First-principles data

| Crystal | Case | Method | Remark | BE (positive if bound) vs. 2 separate interstitial F 4.7 Å into a-HfO₂, EF set at the a-HfO₂ VBM [eV] | F binding energy, positive when bound, referenced to 2 separate F_i 4.7 Å into a-HfO₂, EF at mid-gap of a-HfO₂ [eV] |
|---|---|---|---|---|---|
| O vacancy decorated with 2 F atoms near the amorphous HfO₂/amorphous SiO₂ interface | a-HfO₂ side of interface 1, d = 5.5 Å | r²SCAN | one site in one model; a lower structure may be missing; not checked against measurements | 2.42 | 2.42 |